When dissolved Ta in W2C (space group P-31m) (rich limits set by the pure elements or spontaneous vacancies, ignoring other compounds) is calculated with optB86b-vdW on r²SCAN geometries (remark: the same calculation in r2SCAN missed its lab check), the equilibrium activation energy of diffusion by W vacancies, from its most stable site (W-rich) is 4.67 eV and the equilibrium activation energy of diffusion by W vacancies, from its most stable site (C-rich) is 4.60 eV.